Computed values

N12 run on Ba2SrAl2SnS9 (space group P-3m1) finished: heat of formation = -1.0 eV atom⁻¹